First-principles data

According to HSE06+SOC, Al0.125Ga0.875P0.5Sb0.5/Ge on Ge(110) has a hole barrier from the first layer into the second of -0.273 eV, a calculated first layer's gap of 1.043 eV and a calculated second layer's gap of 0.716 eV. According to a dielectric-dependent hybrid+SOC, the β-Al1.25In0.25Ga0.5O3–β-Al0.5In0.25Ga1.25O3 heterointerface, coherently strained to (010)-oriented β-Al1.25In0.25Ga0.5O3 (remark: this method failed a lab check: barrier for holes) has a hole barrier from the first layer into the second of -0.272 eV. According to a dielectric-dependent hybrid+SOC, the β-Ga1.5Al0.5O3–β-Al1.25In0.25Ga0.5O3 heterointerface, coherently strained to (001)-oriented β-Ga2O3 (remark: this method failed a lab check: barrier for holes) has a hole barrier from the first layer into the second of 0.248 eV. According to HSE06+SOC, ZnS0.4375Se0.5625/Al0.25Ga0.75As on GaAs(110) has a hole barrier from the first layer into the second of -0.989 eV, a calculated first layer's gap of 2.427 eV and a calculated second layer's gap of 1.624 eV. According to HSE06+SOC, the GaSb–CdSe heterointerface, coherently strained to (110)-oriented GaSb has a hole barrier from the first layer into the second of 1.474 eV, a calculated first layer's gap of 0.593 eV and a calculated second layer's gap of 1.389 eV. At the a dielectric-dependent hybrid+SOC level, the LaIn0.75Al0.25O3–YInO3 heterointerface, coherently strained to (001)-oriented Ba0.5Sr0.5TiO3 shows a hole barrier from the first layer into the second of 0.146 eV, a calculated first layer's gap of 5.354 eV and a calculated second layer's gap of 4.871 eV. At the HSE06+SOC level, In0.0625Ga0.9375As/Ge on Ge(110) shows a hole barrier from the first layer into the second of -0.539 eV, a calculated first layer's gap of 1.204 eV and a calculated second layer's gap of 0.716 eV. According to HSE06+SOC, the GaN–In0.0625Al0.75Ga0.1875N heterointerface, coherently strained to (0001)-oriented GaN (remark: this method failed a lab check: barrier for holes) has a hole barrier from the first layer into the second of 0.435 eV. According to a dielectric-dependent hybrid+SOC, β-Ga2O3/β-Al0.25In0.25Ga1.5O3 on β-Al0.25In0.25Ga1.5O3(010) (remark: this method failed a lab check: barrier for holes) has a hole barrier from the first layer into the second of -0.004 eV. At the a dielectric-dependent hybrid+SOC level, the Y0.5La0.5InO3–SrZrO3 heterointerface, coherently strained to (001)-oriented SrZrO3 shows a hole barrier from the first layer into the second of 0.639 eV, a calculated first layer's gap of 4.697 eV and a calculated second layer's gap of 5.925 eV. According to a dielectric-dependent hybrid+SOC, the Pb0.5Sr0.5TiO3–Pb0.5Sr0.5HfO3 heterointerface, coherently strained to (001)-oriented NdScO3 has a hole barrier from the first layer into the second of 0.080 eV, a calculated first layer's gap of 2.633 eV and a calculated second layer's gap of 4.104 eV. At the a dielectric-dependent hybrid+SOC level, the β-AlGaO3–β-Al1.25In0.25Ga0.5O3 heterointerface, coherently strained to (−201)-oriented β-AlGaO3 (remark: this method failed a lab check: barrier for holes) shows a hole barrier from the first layer into the second of -0.151 eV.